## gaseous GaH2(OtBu), name: (tert-butoxo)dihydridogallium
ωB97M-V//ωB97X-D3(BJ) results
remark: not checked against measurements
vertical IE: 9.78 eV
adiabatic IP: 8.95 eV
electron affinity E(optimized neutral) − E(optimized anion): 0.23 eV
VDE (anion): 1.13 eV

## Hf₂S (P6₃/mmc), r²SCAN geometry
HSE06 + Boltzmann transport with a constant mean free path results
remark: the same calculation in r2SCAN missed its lab check
apparent carrier concentration from the magnitude of the mean Hall coefficient at 295 K: 0.643 ×10²² cm⁻³
μ_H(295 K) per nm of mean free path: 3.59 cm2/V·s

## gaseous CH2FBr, name: bromofluoromethane
r2SCAN-D4//ωB97X-D3(BJ) results
adiabatic IP: 10.61 eV

## N₂O at the CH₃-terminated Si(111) surface, one CH₃ per topmost Si, adsorbed as the whole molecule, 0.87 per square nanometre
r2SCAN+rVV10 results
remark: at best metastable, as a reacted form is lower in r2SCAN+rVV10
net atoms-in-molecules (Bader) charge on the adsorbate: -0.01 e
change in vacuum level on adsorption: -0.01 eV

## gas-phase dissociation EtCpH → C6H7 (SMILES [CH2]C1=CC=CC1) + CH3, parent molecule: 1-ethylcyclopentadiene
r2SCAN-D4//ωB97X-D3(BJ) results
remark: not checked against measurements
0 K bond dissociation energy: 2.49 eV

## a-In-Ga-Zn-O with an In:Ga:Zn atomic ratio of 3:1:2
TASK results
remark: a learned potential made the glass; not checked against measurements
average electron effective mass: 0.268 m₀

## Ba-doped polar orthorhombic ZrO₂ (Pca2₁) with Ba on 3.12% of cation sites and charge-compensating vacancies on 1.56% of O sites, (001)-oriented film at +1% biaxial strain, single Zr₃₁BaO₆₃ special quasirandom structure
r2SCAN+rVV10 results
remark: not checked against measurements
unit-cell parameter a: 5.344 Å
lattice parameter b: 5.113 Å
lattice constant c: 5.079 Å

## gaseous BCl2(NHMe), name: dichloro(methylamino)borane
B2GP-PLYP-D3(BJ)//ωB97X-D3(BJ) results
remark: not checked against measurements; the ion is at best metastable
VDE (anion): 0.65 eV

## beta-Si₃N₄, pair made of C substituting for Si and C substituting for Si (C(Si)–C(Si)), charge +1, Cs symmetry, local vibrational mode: the highest of 5, mainly a stretch of N-C
PBEsol at r2SCAN's lattice results
harmonic wavenumber ν̃: 1304 cm^-1

## clean NiAl(110) with adsorbed GeH₄, adsorbed as the whole molecule, 1.08 per square nanometre
r2SCAN+rVV10 results
remark: this method missed its lab check; at best metastable, as a reacted form is lower in r2SCAN+rVV10
adsorption energy, defined as E(adsorbate/surface) − E(surface) − E(free adsorbate): -0.21 eV

## gaseous Co(O)H2, name: dihydridooxocobalt
ωB97M-V//ωB97X-D3(BJ) results
remark: not checked against measurements; the double hybrid and the other functionals disagree; a species has a lower, rearranged form; the neutral has a lower form
EA_v: 1.90 eV

## monoclinic HfO2(001) between Ti3AlC(001) electrodes, Ti atom (bonded to 1 C at 2.13 Å, 1 O at 2.41 Å and 4 Al at 2.76 to 3.10 Å; bonded to the added O; in the electrode's outer plane) at interstitial O (2.1 Å into the monoclinic HfO2(001) from the electrode's outer plane) in a stack
r2SCAN meta-GGA results
remark: one small model of the interface; includes a wider rearrangement of the stack; the stack's own moments are left out
Bader charge on Ti in the ground state: 1.11 e